Calculated properties

r2SCAN+rVV10 gives monoclinic Cs2Mg25H52 (C2/m) an average surface energy of the equilibrium crystal shape of 0.29 J/m², a proportion of the equilibrium particle surface occupied by the dominant facet type of 66 %, a particle flatness (Wulff model) of 3.53, a degree of elongation of the equilibrium particle shape of 1.01, a Wulff crystal sphericity of 0.68 and a formation energy of a 5-nanometer particle of -0.236 eV/atom. r²SCAN gives dilute-limit Os incorporation in monoclinic V15OsB16 (Pm) a dopant solution energy of 0.28 eV, an enthalpy of solution of the dopant at saturation of 0.28 eV, a volume change per dopant atom of 1.1 Å^3 and a vacancy–solute binding energy Eb of 0.96 eV.